First-principles data

CF3C(O)2CHC(O)CF2O* dissociation to CF3C(O)2CHC(O)CFO* + F* at the (111) surface of copper by rev-vdW-DF2 (remark: not checked against measurements) => reaction energy for separately adsorbed reactants and products -0.57 eV